Simulation summary

HSE06 run on CdHg2Zn2Se5 (I-4m2), (100) surface, 4.2 Å film finished: average nearest-neighbor distance = 2.482 Å, film thickness measured between the outermost atomic centers = 2.733 Å, shortest interatomic distance = 2.378 Å
r²SCAN run on Mg4Ga2N (I41/amd), (110) surface, 4.5 Å film finished: average nearest-neighbor distance = 2.201 Å, film thickness measured between the outermost atomic centers = 3.658 Å, shortest interatomic distance = 1.984 Å
r²SCAN run on VRuGa (I4mm), (100)-oriented surface, 10.5 Å thin film finished: average nearest-neighbor distance = 2.450 Å, film thickness measured between the outermost atomic centers = 9.753 Å, shortest interatomic distance = 2.301 Å
r²SCAN run on Zr2Ni2GeSb (I-42d), (110)-oriented surface, 4.2 Å thin film finished: average nearest-neighbor distance = 2.436 Å, film thickness measured between the outermost atomic centers = 2.629 Å, shortest interatomic distance = 2.367 Å
PBEsol run on IrNi5 (P-62m), (10-10)-oriented surface, 15.0 Å thin film finished: average nearest-neighbor distance = 2.444 Å, film thickness measured between the outermost atomic centers = 13.54 Å, shortest interatomic distance = 2.395 Å
r²SCAN run on Hf2NiGe2 (C2/m), (001) surface, 8.5 Å film finished: average nearest-neighbor distance = 2.527 Å, film thickness measured between the outermost atomic centers = 6.899 Å, shortest interatomic distance = 2.334 Å
PBEsol run on Fe4Ir (I4/m), (110) surface, 13.7 Å film finished: average nearest-neighbor distance = 2.435 Å, film thickness measured between the outermost atomic centers = 12.75 Å, shortest interatomic distance = 2.379 Å
r²SCAN run on TaNbVW (F-43m), (110)-oriented surface, 4.5 Å thin film finished: average nearest-neighbor distance = 2.596 Å, film thickness measured between the outermost atomic centers = 2.317 Å, shortest interatomic distance = 2.584 Å
PBEsol run on GdAl, (110)-oriented slab, roughly 8 Å in thickness, outermost Al sites occupied by Mg finished: average nearest-neighbor distance = 3.066 Å, z_max − z_min of the atomic positions = 5.771 Å, nearest-neighbor distance between a substituted site and the rest of the film = 3.139 Å
PBEsol run on gadolinium diboride, (11-20)-oriented slab, roughly 8 Å in thickness, outermost Gd sites occupied by Y finished: average nearest-neighbor distance = 2.035 Å, z_max − z_min of the atomic positions = 6.751 Å, nearest-neighbor distance between a substituted site and the rest of the film = 2.748 Å
r²SCAN run on Ti5Ni6Al (Immm), (001)-oriented surface, 6.0 Å thin film finished: average nearest-neighbor distance = 2.481 Å, film thickness measured between the outermost atomic centers = 4.386 Å, shortest interatomic distance = 2.393 Å
r²SCAN run on Cs4AlGa3H8 (Cm) (remark: doubtful) finished: average nearest-neighbor distance = 1.980 Å, mean Ga–neighbor distance (2 nearest neighbors) = 1.649 Å